amorphous Ga-Zn oxide (Ga:Zn = 1:5), O atom (bonded to 3 Zn; to 4 Zn without the defect; 2.98 Å from the defect) at an O vacancy (charge +2; the missing O was bonded to 1 Ga and 2 Zn; nearest metals Zn at 2.0 Å, Ga at 2.0 Å, Zn at 2.5 Å, Zn at 3.2 Å and Ga at 3.2 Å) by LAK on r2SCAN geometries (remark: such values missed their lab check; a learned potential made the glass) → quadrupole coupling C_Q of ¹⁷O 4.06 MHz